When the insertion reaction of Al(SH) with the H$_{3}$Si–SnH$_{3}$ σ bond is calculated with OrbMol (a learned potential, on PBE0 structures), the activation barrier for insertion is 83.42 kJ mol⁻¹, the product energy relative to separated reactants is -38.32 kJ mol⁻¹ and the singlet-triplet energy difference of the attacking reactant is 131.48 kJ mol⁻¹. When the insertion of AlCl into H3Si-SnH3 is calculated with CCSD(T) at the basis limit, the activation barrier for insertion is 85.88 kJ mol⁻¹, the product energy relative to separated reactants is -79.83 kJ mol⁻¹ and the singlet-triplet energy difference of the attacking reactant is 290.86 kJ mol⁻¹. When the insertion of SiH2 into H3Si-SiH2CH3 is calculated with CCSD(T) at the basis limit, the activation barrier for insertion is 8.90 kJ mol⁻¹, the product energy relative to separated reactants is -228.72 kJ mol⁻¹ and the singlet-triplet energy difference of the attacking reactant is 92.14 kJ mol⁻¹. We ran CCSD(T) at the basis limit on the insertion reaction of CHF with the H$_{3}$C–SiH$_{3}$ σ bond and found that its activation barrier for insertion is 18.99 kJ mol⁻¹, its product energy relative to separated reactants is -324.18 kJ mol⁻¹ and its singlet-triplet energy difference of the attacking reactant is 66.52 kJ mol⁻¹. We ran OrbMol (a learned potential, on PBE0 structures) on the insertion reaction of CHCl with the H$_{3}$C–SiH$_{2}$OH σ bond and found that its activation barrier for insertion is 12.84 kJ mol⁻¹, its product energy relative to separated reactants is -352.80 kJ mol⁻¹ and its singlet-triplet energy difference of the attacking reactant is 23.38 kJ mol⁻¹. We ran OrbMol (a learned potential, on PBE0 structures) on the insertion of CF(OH) into H3Si-GeH3 and found that its activation barrier for insertion is 62.67 kJ mol⁻¹, its product energy relative to separated reactants is -140.97 kJ mol⁻¹ and its singlet-triplet energy difference of the attacking reactant is 247.77 kJ mol⁻¹. When the insertion reaction of C(OH)(CH$_{3}$) with the H$_{3}$C–SiH$_{3}$ σ bond is calculated with OrbMol (a learned potential, on PBE0 structures), the activation barrier for insertion is 36.04 kJ mol⁻¹, the product energy relative to separated reactants is -220.22 kJ mol⁻¹ and the singlet-triplet energy difference of the attacking reactant is 135.38 kJ mol⁻¹. We ran MP2 (PySCF, basis: jun-cc-pV(Q+d)Z) on the insertion reaction of In(CH$_{3}$) with the ClH$_{2}$Si–SnH$_{3}$ σ bond and found that its activation barrier for insertion is 57.69 kJ mol⁻¹, its product energy relative to separated reactants is -67.59 kJ mol⁻¹ and its singlet-triplet energy difference of the attacking reactant is 203.89 kJ mol⁻¹. We ran HSE06 (Psi4) on the insertion reaction of Al(SH) with the H$_{3}$C–SiH$_{3}$ σ bond and found that its activation barrier for insertion is 138.82 kJ mol⁻¹, its product energy relative to separated reactants is -99.66 kJ mol⁻¹ and its singlet-triplet energy difference of the attacking reactant is 209.19 kJ mol⁻¹. When the insertion reaction of AlH with the H$_{3}$C–SiH$_{3}$ σ bond is calculated with CCSD(T) at the basis limit, the activation barrier for insertion is 127.79 kJ mol⁻¹, the product energy relative to separated reactants is -114.70 kJ mol⁻¹ and the singlet-triplet energy difference of the attacking reactant is 186.93 kJ mol⁻¹. We ran OrbMol (a learned potential, on PBE0 structures) on the insertion reaction of SiHF with the H$_{3}$C–SiH$_{3}$ σ bond and found that its activation barrier for insertion is 72.06 kJ mol⁻¹ and its singlet-triplet energy difference of the attacking reactant is 179.26 kJ mol⁻¹. We ran HSE06 (PySCF) on the insertion reaction of BCl with the H$_{3}$Si–SiH$_{3}$ σ bond and found that its activation barrier for insertion is 35.30 kJ mol⁻¹, its product energy relative to separated reactants is -233.99 kJ mol⁻¹ and its singlet-triplet energy difference of the attacking reactant is 203.46 kJ mol⁻¹. When the insertion reaction of SiFCl with the H$_{3}$C–SnH$_{3}$ σ bond is calculated with MP2 (PySCF), the activation barrier for insertion is 88.88 kJ mol⁻¹, the product energy relative to separated reactants is -191.73 kJ mol⁻¹ and the singlet-triplet energy difference of the attacking reactant is 248.54 kJ mol⁻¹. When the insertion reaction of SiHCl with the H$_{3}$C–SnH$_{3}$ σ bond is calculated with HSE06 (Psi4), the activation barrier for insertion is 33.68 kJ mol⁻¹, the product energy relative to separated reactants is -235.78 kJ mol⁻¹ and the singlet-triplet energy difference of the attacking reactant is 121.16 kJ mol⁻¹. We ran OrbMol (a learned potential, on PBE0 structures) on the insertion of SiH(CH3) into H3Si-SiH3 and found that its activation barrier for insertion is 9.61 kJ mol⁻¹, its product energy relative to separated reactants is -216.07 kJ mol⁻¹ and its singlet-triplet energy difference of the attacking reactant is 115.74 kJ mol⁻¹. When the insertion of CClBr into H3Si-GeH3 is calculated with OrbMol (a learned potential, on PBE0 structures), the activation barrier for insertion is 6.97 kJ mol⁻¹, the product energy relative to separated reactants is -299.84 kJ mol⁻¹ and the singlet-triplet energy difference of the attacking reactant is 76.16 kJ mol⁻¹. When H$_{3}$Si–Cl bond activation via SiHCl insertion is calculated with CCSD(T) at the basis limit, the activation barrier for insertion is 14.38 kJ mol⁻¹ and the product energy relative to separated reactants is -189.90 kJ mol⁻¹. When the insertion reaction of SiCl(SiH$_{3}$) with the H$_{3}$Si–SnH$_{3}$ σ bond is calculated with OrbMol (a learned potential, on PBE0 structures), the activation barrier for insertion is 20.75 kJ mol⁻¹, the product energy relative to separated reactants is -192.85 kJ mol⁻¹ and the singlet-triplet energy difference of the attacking reactant is 107.79 kJ mol⁻¹. We ran ωB97M-V (PySCF) on the insertion reaction of B(OH) with the H$_{3}$C–SiF$_{3}$ σ bond and found that its activation barrier for insertion is 94.35 kJ mol⁻¹, its product energy relative to separated reactants is -185.28 kJ mol⁻¹ and its singlet-triplet energy difference of the attacking reactant is 311.74 kJ mol⁻¹. We ran CCSD(T) at the basis limit on the insertion reaction of SiH(OH) with the H$_{3}$Si–SiH$_{3}$ σ bond and found that its activation barrier for insertion is 36.83 kJ mol⁻¹, its product energy relative to separated reactants is -165.06 kJ mol⁻¹ and its singlet-triplet energy difference of the attacking reactant is 169.08 kJ mol⁻¹. We ran OrbMol (a learned potential, on PBE0 structures) on the insertion reaction of BF with the H$_{3}$Si–SiH$_{2}$Cl σ bond and found that its activation barrier for insertion is 67.58 kJ mol⁻¹, its product energy relative to separated reactants is -144.70 kJ mol⁻¹ and its singlet-triplet energy difference of the attacking reactant is 262.59 kJ mol⁻¹. When the insertion reaction of GeCl$_{2}$ with the H$_{3}$C–SiH$_{3}$ σ bond is calculated with MP2 (Psi4), the activation barrier for insertion is 159.46 kJ mol⁻¹ and the product energy relative to separated reactants is -59.06 kJ mol⁻¹. We ran CCSD(T) at the basis limit on the insertion reaction of SiH$_{2}$ with the H$_{3}$C–SiH$_{3}$ σ bond and found that its activation barrier for insertion is 48.15 kJ mol⁻¹, its product energy relative to separated reactants is -220.13 kJ mol⁻¹ and its singlet-triplet energy difference of the attacking reactant is 92.14 kJ mol⁻¹. We ran CCSD(T) at the basis limit on the insertion of GeH(CH3) into H3C-SiH3 and found that its activation barrier for insertion is 74.94 kJ mol⁻¹, its product energy relative to separated reactants is -147.58 kJ mol⁻¹ and its singlet-triplet energy difference of the attacking reactant is 122.48 kJ mol⁻¹. When the insertion reaction of BF with the H$_{3}$Si–SiH$_{3}$ σ bond is calculated with CCSD(T) at the basis limit, the activation barrier for insertion is 117.33 kJ mol⁻¹, the product energy relative to separated reactants is -134.40 kJ mol⁻¹ and the singlet-triplet energy difference of the attacking reactant is 352.78 kJ mol⁻¹. When ClH$_{2}$Si–F bond activation via GaH insertion is calculated with CCSD(T) at the basis limit, the activation barrier for insertion is 72.75 kJ mol⁻¹ and the product energy relative to separated reactants is -24.06 kJ mol⁻¹. When the insertion reaction of SiH(NH$_{2}$) with the H$_{3}$C–SiH$_{3}$ σ bond is calculated with CCSD(T) (Psi4, jul-cc-pV(D+d)Z), the activation barrier for insertion is 131.26 kJ mol⁻¹ and the singlet-triplet energy difference of the attacking reactant is 166.74 kJ mol⁻¹. We ran CCSD(T) (Psi4, jul-cc-pV(D+d)Z) on the insertion reaction of Al(SiH$_{3}$) with the H$_{3}$Si–SiH$_{3}$ σ bond and found that its activation barrier for insertion is 62.58 kJ mol⁻¹, its product energy relative to separated reactants is -109.44 kJ mol⁻¹ and its singlet-triplet energy difference of the attacking reactant is 137.40 kJ mol⁻¹. We ran OrbMol (a learned potential, on PBE0 structures) on the insertion of AlCl into H3Sn-SnH3 and found that its activation barrier for insertion is 55.25 kJ mol⁻¹, its product energy relative to separated reactants is -13.71 kJ mol⁻¹ and its singlet-triplet energy difference of the attacking reactant is 100.79 kJ mol⁻¹. We ran CCSD(T) at the basis limit on the insertion of SiHF into H3Si-SiH2OH and found that its activation barrier for insertion is 9.23 kJ mol⁻¹, its product energy relative to separated reactants is -179.27 kJ mol⁻¹ and its singlet-triplet energy difference of the attacking reactant is 167.30 kJ mol⁻¹. When the insertion reaction of Ge(OH)$_{2}$ with the H$_{3}$Sn–OH σ bond is calculated with OrbMol (a learned potential, on PBE0 structures), the activation barrier for insertion is 1.37 kJ mol⁻¹ and the product energy relative to separated reactants is -92.31 kJ mol⁻¹. We ran CCSD(T) (Psi4, basis: jun-cc-pV(T+d)Z) on the insertion reaction of AlBr with the H$_{3}$C–SiH$_{3}$ σ bond and found that its activation barrier for insertion is 181.05 kJ mol⁻¹, its product energy relative to separated reactants is -64.73 kJ mol⁻¹ and its singlet-triplet energy difference of the attacking reactant is 274.21 kJ mol⁻¹.